Simulation summary

Sc4Ni2GaGe4 (C2/m) | DFT (r2SCAN) | N(EF): 0.35 per eV per atom
Zr4AgIn5 (P4/mmm) | DFT (r2SCAN) | N(EF): 0.53 per eV per atom
Y5Pd2Au (I4/mcm) | DFT (r2SCAN) | N(EF): 0.86 per eV per atom
Pd2Pt9In (P4/mmm) | DFT (r2SCAN) | N(EF): 1.36 per eV per atom